orthorhombic TiSi (titanium monosilicide) (Pnma), Pt incorporated on the Si sublattice by RPBE on r²SCAN geometries (remark: not checked against measurements) → solution energy of Pt relative to bulk Pt and bulk Si 0.34 eV
amorphous indium gallium zinc oxide with an atomic ratio of In:Ga:Zn = 1:3:6, O atom (bonded to 1 In, 1 Ga and 1 Zn; 1.51 Å from the defect) at interstitial H (charge +1; as a hydroxyl; nearest metals Ga at 2.4 Å, Ga at 2.5 Å, Zn at 2.6 Å, Zn at 2.7 Å and Ga at 2.9 Å) by r²SCAN (remark: not checked against measurements; a learned potential made the glass; without the cell's charged background, about 0.2 eV higher per unit of positive charge; with the core hole its sign may differ) → initial-state O 1s core-level binding energy shift relative to the O average in the defect-free film 0.17 eV, initial-state chemical shift of the O 1s XPS binding energy from the same atom's defect-free value 0.50 eV
aqueous H2O attack on the Si-O bond of the SiH(CH3)2-OSiH3 cluster (silylated oxide or low-k film model), microsolvated by 3 additional waters, in pure water, direct adduct-free channel by LC-ωPBE-D3(BJ)/SMD//B3LYP-D4 (remark: this method missed its lab check) → G_rel of the reactant complex (RC) at 25 °C, with the infinitely separated reactants set to zero 22.8 kJ/mol, Gibbs energy of activation Δ‡G at 25 °C referenced to the separated reactants (Si–O bond making and breaking, 4 hydrogen transfers) 118.5 kJ/mol, relative Gibbs energy of the post-reaction complex (25 °C, separated reactants as zero) 30.0 kJ/mol
reaction Ru(EtCp)2* → Ru(EtCp)* + (EtCp)* on Ru(10-15) precovered with 5.9 O per nm², in-plane cell area 1.69 nm² by harmonic transition-state theory on RPBE//rev-vdW-DF2 (remark: the layer rearranges into a higher form than its reference, and a lower one may exist; an adsorbate's ring lies on the surface, and has nearly left its metal; an adsorbed state may be short-lived; the search may have missed a lower arrangement of the layer; may be too fast, as any rise to the separated fragments isn't counted; the reactant is unbound in this method, so this means little) → log10(k1/s⁻¹), forward step, T = 200 °C 9.7, log10(k1/s⁻¹), forward step, T = 300 °C 10.3, log10(k1/s⁻¹), forward step, T = 400 °C 10.8
gas-phase dissociative ionization e⁻ + Zr(NCO)(NMe2)3 → Zr(NMe2)3 + NCO⁺ + 2 e⁻ by r²SCAN-D4//ωB97X-D3(BJ) (remark: not checked against measurements) → 0 K thermochemical limit for the reaction 17.04 eV
pristine Pt(111), ordered monolayer of the sulfonic acid C18H38O3S (R-SO3H → RSO3* + ½ H2, R = octadecyl), coverage 5 molecules nm⁻², 1 per surface cell by BEEF-vdW on rev-vdW-DF2 geometries (remark: not checked against measurements) → work function of the bare surface 5.92 eV
beta-silicon nitride (P6_3/m), H at an interstitial site complexed with H at an interstitial site, N↑ − N↓ equivalent to 1 μB at q = -1 and 0 μB at q = -2, higher-lying local minimum at q = -1 by HISS (remark: one charge is never the lowest (negative U); the pair isn't bound at some charges; such values missed their lab check) → emission linewidth at 0 K for electron capture by the -1 charge state 0.97 eV, PL FWHM (0 K, hole capture, initial charge -2) 0.56 eV
F_O in amorphous Ga-Zn oxide (Ga:Zn = 5:1), O site, d(Ga–O) = 1.84, 1.88, 1.90 Å in the defect-free cell, EF = E_CBM, chemical potentials from ½F2 and ½O2 by HISS (remark: a learned potential made the glass; not checked against measurements; one site in one model; includes a lasting rearrangement of the glass) → formation energy at charge -1 0.04 eV
hydroxylated monoclinic HfO2(-111), with 2.3 terminal OH and 2.3 bridging OH per nm², reaction O-BCl2* + H2O → O-BCl(OH)* + HCl (co-reactant's ligand exchange; following O-H* + BCl3 → O-BCl2* + HCl; the grafted B is bonded to two O of the surface), in-plane supercell area of 1.31 nm² by HSE06-D3(BJ)//r²SCAN+rVV10 (remark: r2SCAN+rVV10 missed its lab check on barriers; other bonds change too; the barrier may be largely the molecule's release from another site; the reference surface relaxed to a lower form) → activation barrier for the reverse reaction, starting from the adsorbed products 0.65 eV
BaF2 (Fm-3m), fluorite-type structure, in shear on (001) along [110], other stresses relaxed by RPBE → τ_true at shear strain γ = 1.4% 0.27 GPa, τ_true at shear strain γ = 3.5% 0.68 GPa, τ_true at shear strain γ = 7% 1.33 GPa, τ_true at shear strain γ = 10.5% 1.93 GPa, τ_true at shear strain γ = 14% 2.44 GPa, τ_true at shear strain γ = 17.5% 2.83 GPa
gas-phase dissociation NbF5(PMe3) → NbF5 + PMe3 by PBE0-D3(BJ)//ωB97X-D3(BJ) (remark: not checked against measurements) → bond dissociation energy D_0 1.18 eV
AlN(0001) with 75% F coverage relative to the top-layer Al sites, Cl atom (bonded to Al) of intact adsorbed AlCl3, surface concentration Γ = 1.00 nm⁻² by r²SCAN on r²SCAN+rVV10 geometries (remark: the slab has an unscreened polarization field; partly dissociated, with a bond stretched by over 18%; at best metastable, as a reacted form is lower; a bond of the surface opens) → ground-state q_Bader(Cl) -0.75 e, Cl Bader charge (core-hole state, incl. hole charge) 0.08 e, ΔN_Bader of the adsorbate (core-hole state minus ground state, overestimates charge transfer) 0.12
reaction Rh(MeCp)* + H* → Rh* + MeCpH* on Rh(100), MeCpH: 1-methylcyclopentadiene by r²SCAN+rVV10//rev-vdW-DF2 (remark: this method puts whole depositions too far uphill; a ligand is bound by another atom than usual; an adsorbate's ring lies on the surface, and has nearly left its metal) → reaction energy E_rxn, non-interacting separate adsorbates 0.71 eV
bare monoclinic WO3(001), ordered monolayer of the carboxylic acid C12H22O2 (R-COOH → RCOO* + H*, R = undec-10-enyl, H* on a surface anion), 3.69 molecules per nm², 2 per cell by r²SCAN+rVV10 on rev-vdW-DF2 geometries (remark: not checked against measurements; protons moved, so the layer isn't quite the equation's product) → energy change per molecule on reaction of the gas with the uncoated surface (negative if energy is released) -2.16 eV
reaction iPr-dad* → CH3CH(CH3)NCHCHNC(CH3)CH3* + H* on Ni/Si-terminated NiSi(010) (axes b < a < c), iPr-dad: 1,4-diisopropyl-1,4-diazabutadiene by harmonic transition-state theory on rev-vdW-DF2 (remark: this method missed its lab check on barriers) → log10(k1/s⁻¹), forward step, T = 200 °C 5.9, log10(k1/s⁻¹), forward step, T = 300 °C 7.1, log10(k1/s⁻¹), forward step, T = 400 °C 7.9, common logarithm of the rate constant of the back reaction in s⁻¹ per site, at 300 °C and unit coverages 4.9, log10 γ at 300 °C, γ = reaction probability per gas-surface collision 0.0
ZrSiO4 (I41/amd), vacancy of Zr, charge -1, spin 1/2, about C1 symmetry, nucleus: O with 1 Si at 1.63 Å and 2 Zr at 2.13 to 2.34 Å, 2.76 Å from the atom with the most spin by HSE06 (remark: this charge is never the stable one; the state is in doubt; the sign means little, as η is near 1) → ¹⁷O NQCC 2.82 MHz, EFG asymmetry parameter η 0.93
amorphous In-Ga-O with In:Ga = 3:1, In atom (bonded to 5 O; to 6 O without the defect; 3.77 Å from the defect) at an O vacancy (charge +2; the missing O was bonded to 4 In; nearest metals In at 2.2 Å, In at 2.4 Å, In at 2.7 Å, In at 2.7 Å and In at 3.3 Å) by r²SCAN (remark: such values missed their lab check, which had only other elements; a learned potential made the glass; includes a lasting rearrangement of the glass) → ¹¹⁵In quadrupolar coupling constant C_Q -174 MHz, EFG asymmetry parameter η 0.23
amorphous In-Zn oxide (In:Zn = 1:1), H atom (neighbours Zn at 1.86 Å (which has 3 O), In at 1.91 Å (4 O), Zn at 1.98 Å (3 O); nearest O at 2.81 and 2.83 Å) at an O vacancy holding one H (charge +1; as H on metal; the missing O was bonded to 1 In and 3 Zn; nearest metals In at 1.8 Å, Zn at 2.1 Å, Zn at 2.3 Å, Zn at 3.1 Å and Zn at 3.3 Å) by r²SCAN (remark: such values missed their lab check, which had only other elements; a learned potential made the glass; includes a lasting rearrangement of the glass; the sign means little, as η is near 1) → ²H quadrupolar coupling constant (C_Q) -0.030 MHz, EFG asymmetry parameter η 0.91
interstitial H in amorphous In-Al-Zn oxide (In:Al:Zn = 3:1:2), 154-atom sample no. 3, Fermi level at the conduction band minimum, against ½H2 by HSE06 (remark: a learned potential made the glass; not checked against measurements) → formation energy of the most favorable site in the +1 charge state -1.27 eV, formation energy at the energetically preferred site for net charge -1, taking only the hydride form for the -1 state 0.73 eV, formation energy at the energetically preferred site for a hydroxyl beside a pair of trapped electrons, net charge -1 0.19 eV
hydroxylated anatase TiO2(001), with 4.7 terminal OH per nm², C atom (in C5H5Mg; bonded to H, 2 C and Mg; one of 5 alike) of the adsorbed product of the step O-H* + MgCp2 → O-Mg(C5H5)* + CpH, coverage 0.78 per nm² by r²SCAN ΔSCF on r²SCAN+rVV10 geometries (remark: not checked against measurements; the real surface's full reconstruction is left out; the product may have lower forms) → shift in carbon 1s binding energy from that of carbon bonded to H, 2 C and Mg in gaseous bis(cyclopentadienyl)magnesium -1.29 eV, initial-state contribution to the C 1s core-level shift relative to C bonded to H, 2 C and Mg in gaseous MgCp2 -0.34 eV, screening contribution to the C 1s CLS with respect to C bonded to H, 2 C and Mg in MgCp2(g) -0.95 eV
N vacancy near the interface of SiO2 on the polar faces of Al0.25Ga0.75N, 0.7 Å into the Al0.25Ga0.75N from interface 2, the N face, (000-1), of Al0.25Ga0.75N against SiO2, at a site bonded to 1 Al + 2 Ga + 1 Si by HSE06 (remark: one site in one model; the defect moves or rebonds away from this site; its rebonding leaves an atom further out short of a bond) → total spin magnetisation in charge state +2 1 μ_B, minimum Si-Al distance across the vacancy (q = +2) 3.07 angstrom, maximum Hirshfeld spin moment on a single atom (Si), charge state +2 0.55 μ_B
m-HfO2(010) with TiN(001) top and bottom electrodes and 3.7 additional O atoms per nm², O atom (bonded to 1 Ti at 1.87 Å and 2 Hf at 2.07 to 2.27 Å; 2.0 Å from the defect's centre; 2.1 Å into the monoclinic HfO2(010) from the electrode's outer plane) at a Ti vacancy (in the electrode's outer plane) in a stack by r²SCAN ΔSCF (remark: atoms' shifts narrowly missed their lab check; one small model of the interface; includes a wider rearrangement of the stack; atoms move off their sites; the oxide's binding energies are probably too high) → Fermi-level-referenced O 1s binding energy (calibrated with one measured line) 530.89 eV
bare wurtzite ZnO(10-10), ordered monolayer of the thiol C11H25NS (R-SH → RS* + H*, R = 11-aminoundecyl, H* on a surface anion) by r²SCAN+rVV10 on rev-vdW-DF2 geometries (remark: not checked against measurements; a small difference, which magnifies errors) → reaction energy per additional molecule as coverage goes from 2.98 to 3.98 nm⁻² (negative if favourable) -2.5 eV, reaction energy per additional molecule as coverage goes from 3.98 to 4.47 nm⁻² (negative if favourable) -2.7 eV
the aqueous cleavage of the Si-O bond of Si(OH)2-O in the ring Si(OH)2O(SiH2O)2 (a cluster model of strained SiO2) by H3PO4 with H3O⁺, 3 further explicit waters, etchant at 1 mol/L, its parts already together, an alternative to the lowest path found, associative path by r²SCAN-D4/SMD//B3LYP-D4 (remark: this method missed its lab check) → activation free energy at 25 °C (largest rise from the reactants or any earlier minimum) 76.1 kJ/mol